DFT results

Sn4Pd6Na (P-6m2, No. 187) by r²SCAN -> mass per unit volume 8.98 g cm⁻³, energy relative to the most stable decomposition products 9 meV atom⁻¹, cohesive energy (E_coh) 4.01 eV atom⁻¹, electronic density of states at the Fermi level N(E_F) 0.33 per eV per atom